{"compound": "Ag2PdPt3S8", "space_group": "P2/m", "method": "DFT-r2SCAN", "mean vibrational frequency [cm⁻¹]": 222, "Debye temperature θD from the average phonon frequency [K]": 426, "widest phononic band gap [cm⁻¹]": 12, "vibrational zero-point energy [meV per atom]": 41.3, "constant-volume specific heat capacity at 298 K [kJ/(kg K)]": 0.268}